RPBE gives Al/Rh(111) (single adatom, 1.5% biaxial compression) (remark: not checked against measurements) a hopping diffusion barrier in the easiest direction of 0.168 eV. HISS predicts that the Cl_O defect in a-Ga-Zn-O (Ga/Zn = 1/1) (O site originally coordinated by two Ga (1.86, 1.87 Å) and one Zn (1.93 Å), Fermi level at the CBM, referenced to ½Cl2 and ½O2) (remark: a learned potential made the glass; not checked against measurements; one site in one model; the ion has left its site, so it's more like an interstitial near a neutral vacancy) has a formation energy (charge -1) of 2.37 eV.